Compound, Case, Functional, Remark, Result
HfAl2O5 in non-crystalline form, "reaction Hf-O + H2 → Hf-H + H-O of one molecule with one Hf-O bond, state: pre-reaction complex, site: one bond selected for low TS energy, length: 1.93 Å, attacked Hf neighbours: 7 O, leaving O neighbours: 2 Hf, bond angle at leaving O: 150°", r2SCAN+rVV10, a learned potential made the glass, Bader charge of the attacked Hf 2.61 e; Bader charge of the leaving O -1.24 e; Bader charge of the molecule's attacking H 0.01 e; Bader charge of the transferred H -0.02 e
amorphous HfSiO4, "reaction Hf-O + H2S → Hf-SH + H-O of one molecule with one Hf-O bond, at one 2.02 Å bond picked as typical, with the attacked Hf bonded to 6 O, and the leaving O to 3 Hf at angles of 113° and 147° to the bond, in the product", r2SCAN+rVV10, a learned potential made the glass; other bonds change too; the attacked bond doesn't fully break, Bader charge of the attacked Hf 2.61 e; Bader charge of the leaving O -1.31 e; Bader charge of the molecule's S -0.55 e; Bader charge of the transferred H 0.63 e